Simulation summary

paraelectric LiNbO3 (R-3c), +3% uniaxial strain along [1-100], other dimensions held
functional: DFT (PBEsol)
energy relative to the unstrained cell: 7.434 meV/atom
uniaxial stress, positive in tension: 7.872 GPa

Mg2Cd2SSeTe2 (Pmm2, #25), (001) plane strained biaxially by -0.5%
functional: DFT (PBE)
energy relative to the unstrained cell: 0.241 meV/atom
mean in-plane stress, positive in tension: -0.212 GPa

MgS (P6_3mc, #186), (0001) plane strained biaxially by +2.4%
functional: PET-OMAD-S+D3(BJ) (machine-learned potential)
energy relative to the unstrained cell: 6.743 meV/atom
mean in-plane stress, positive in tension: 2.032 GPa

Pb2SSe, 2D sheet, -2% in-plane uniaxial strain perpendicular to the shortest lattice vector
functional: DFT (PBEsol)
remark: doubtful
energy relative to the unstrained cell: 2.161 meV/atom
uniaxial stress, positive in tension: -0.751 N/m

Y2GeSnO7 (Cm, #8), -2.25% (010) biaxial strain, out-of-plane dimension fixed
functional: DFT (PBE)
energy relative to the unstrained cell: 12.06 meV/atom
mean in-plane stress, positive in tension: -5.667 GPa

TaNbO4 (P2_1/c, #14), -1.5% strain applied along the [100] axis
functional: SevenNet-0 (machine-learned potential)
energy relative to the unstrained cell: 0.959 meV/atom
uniaxial stress, positive in tension: -1.606 GPa

Ga4Al4N7P (Cm, #8), (010) plane strained biaxially by +1.2%
functional: DFT (PBEsol)
energy relative to the unstrained cell: 3.576 meV/atom
mean in-plane stress, positive in tension: 4.068 GPa

Al4Se3S (P3m1), -1% uniaxial strain along [11-20]
functional: PBE+D3(BJ)
energy relative to the unstrained cell: 0.717 meV/atom
uniaxial stress, positive in tension: -0.911 GPa

HfNbSe4, 2D sheet, uniaxial strain of +1% in the sheet plane, transverse to the shortest primitive vector, no Poisson relaxation
functional: DFT (PBEsol)
energy relative to the unstrained cell: 0.615 meV/atom
uniaxial stress, positive in tension: 0.695 N/m

In3GaSe4 (I-42m, #121), +1.5% [001] uniaxial strain, lateral dimensions fixed
functional: DFT (r2SCAN)
energy relative to the unstrained cell: 1.368 meV/atom
uniaxial stress, positive in tension: 1.140 GPa

Li4BaN2 (I41/amd), +1% biaxial strain in the (110) plane
functional: PBE+D3(BJ)
energy relative to the unstrained cell: 0.865 meV/atom
mean in-plane stress, positive in tension: 0.880 GPa

MgZnO2 (R3m), +1.2% uniaxial strain along [11-20]
functional: PET-OMat-S (machine-learned potential)
energy relative to the unstrained cell: 0.694 meV/atom
uniaxial stress, positive in tension: 1.512 GPa